A (101) film of YNi2Cu4 (about 8 Å thick (on the ordered crystal's own axes), with Au for the outermost Cu) was studied in rev-vdW-DF2, where its WF equals 5.1 eV.
A (110) slab of BaSr3Zn2 [P4mm, No. 99] (5.5 Å slab) was studied in r2SCAN, where its WF equals 2.6 eV.
Within HSE06, the (110) surface of Nb5Mo4Co [P4/mmm] (6.8 Å film) is found to have a WF of 4.8 eV.
Within HSE06, a (110) slab of HfZrAg2 [P4mm, No. 99] (4.8 Å slab) is found to have a WF of 4.0 eV.